Simulation summary

Formula; Case; Functional; Remark; Ea from the adsorbed state [eV]; Transition state energy with respect to the isolated reactants [eV]; Reverse barrier height with respect to the products in their adsorbed state [eV]; Overall reaction barrier, maximum energy rise from any state to a subsequent state, including product desorption [eV]
non-crystalline SiO2 with 4.1 surface OH per nm²; reaction O-H* + SiMe3Cl → O-SiMe2Cl* + CH4 (first ligand exchange), A = 1.45 nm² per surface cell; r2SCAN+rVV10; "this method missed its lab check on barriers; one patch of a glass that a learned potential made"; 2.00; 1.17; 3.10; 2.00